MoTa3O8 (space group No. 8), at 6 GPa | DFT (PBEsol) | density of states within about 0.4 eV of the Fermi level: 0.226 states/eV per atom
Al6N5As (space group No. 6) | rSCAN | density of states within about 0.4 eV of the Fermi level: 0.063 states/eV per atom
TiTaNbCo9 (space group No. 38) | DFT (PBE) (remark: doubtful) | density of states within about 0.4 eV of the Fermi level: 1.118 states/eV per atom | spin polarisation near the Fermi level: -30.48 %
WMo6CrN8 (space group Pm), +2% biaxial strain in the (001) plane, other dimensions held | DFT (PBE) | density of states within about 0.4 eV of the Fermi level: 0.489 states/eV per atom
palladium monoselenide (space group No. 84), uniaxial strain ε = -2.4% along [110] | RPBE | density of states within about 0.4 eV of the Fermi level: 0.212 states/eV per atom
In3Al3N4As2 (space group No. 156), under biaxial strain of -1.5% in the (0001) plane | DFT (r2SCAN) | density of states within about 0.4 eV of the Fermi level: 0.060 states/eV per atom | energy relative to the unstrained cell: 5.577 meV/atom | mean in-plane stress, positive in tension: -3.360 GPa
Ga3Sb3N4As2 (space group Cm), on the lattice of Ga3Al3N4As2 | DFT (PBE) | density of states within about 0.4 eV of the Fermi level: 0.144 states/eV per atom
CsGa7 (space group No. 166), +2% strain along the [0001] axis, no transverse cell relaxation | DFT (PBEsol) | density of states within about 0.4 eV of the Fermi level: 0.212 states/eV per atom | energy relative to the unstrained cell: 1.907 meV/atom | uniaxial stress, positive in tension: 1.604 GPa